Simulation summary

| Crystal | Space group | System | Method | Remark | Substitution energy [eV] |
|---|---|---|---|---|---|
| Ga4Pd3IrY2 | P-4m2, tetragonal | Zn_Ga (site 2 of 3), substitution level 1/12 | PBEsol | doubtful: it relaxed to a cell whose proportions differ from the given one's by over 8% | 0.40 |
| antiperovskite SnBa3O | - | P_Sn, substitution level 1/7 | PET-MAD-S 1.6 (machine-learned potential) | - | -0.19 |
| CoIrSrSi2 | I-4m2, tetragonal | Rh_Co, substitution level 1/5 | PBEsol | - | -0.97 |
| ScAgSnS4 | Imma | Se substituting for S (next to 1 Ag, 1 Sc and 2 Sn), 1 in 16 | r2SCAN | - | 0.24 |
| Mn4YBaP4 | P4/mmm, tetragonal | Sb_P (4-fold site), substitution level 1/16 | r2SCAN+rVV10 | - | 1.61 |
| indium sulfide | R-3c, rhombohedral | Bi_In, substitution level 1/16 | r2SCAN | - | 1.17 |
| ZrNa2Ge2O7 | P-1, triclinic | F_O (site 4 of 7), substitution level 1/14 | SevenNet-l3i5 (machine-learned potential) | - | 0.19 |
| CuTi2Sb3 | P-4m2 | Ge substituting for Sb (5-fold site), 1 in 12 | vdW-DF2 | doubtful: it includes the strain energy of another functional's geometry | 0.28 |